Simulation summary

crystal; symmetry; theory; colour CIELAB (L*); colour CIELAB (a*); colour CIELAB (b*); colour CIELAB (C*)
Ca3MgZn8; R3m; r²SCAN; 89; 1; -2; 2
Bi1 Ga1 Pd2; Pmmn; r²SCAN; 82; 1; 4; 4